Computed values

With optB86b-vdW, we obtain for a neutral Bi-on-Ac antisite (BiAc) in Na₂AcBiSe₄ in P2/m, #10 (32 atoms per supercell) a computed width of the largest electronic gap close to EF of 1.425 eV and a computed energy gap between occupied and unoccupied states of 1.425 eV. With r2SCAN+D3(BJ), we obtain for F substituting for B in Pt2B in P63/mmc (1 in 8) a density of electronic states g(E) within roughly 0.4 eV on either side of the Fermi level of 0.422 states/eV per atom. With MACE-MPA-0 (machine-learned potential), we obtain for Sr₂Pd₂Ga in C2/c, #15 a mean atomic volume of 25 Å³/atom. With DFT (LDA), we obtain for Ca₂Pt₃Sn in R3̄m, #166 a density of electronic states g(E) within roughly 0.4 eV on either side of the Fermi level of 0.448 states/eV per atom. With DFT-PBEsol, we obtain for the (11-20) surface of Ru4Rh3Ni in P-6m2 (6.7 Å film) a surface formation energy of 3.3 J m⁻². Calculations on InAl₂B₂As₅ in Cm, #8 with DFT-r2SCAN yield a mean atomic volume of 20 Å³/atom. With DFT-HSE06, we obtain for the ordered GaP₀.₅Sb₀.₅ (112̄0) surface in P3m1, #156 (film thickness 10.2 Å) a computed electronic band gap of 1.4 eV. Calculations on LuAu₃ in Pmmn, #59 with HISS+SOC yield a density of electronic states g(E) within roughly 0.2 eV on either side of the Fermi level of 0.303 states/eV per atom.